First-principles data

Task: estimate the GGA-PBEsol result for Bi2ScTiO6 (R3) (remark: doubtful: the cell and its end members may not have kept one structure).
Answer: energy of mixing from BiScO3 and BiTiO3 in the R3c structure 17.03 meV/atom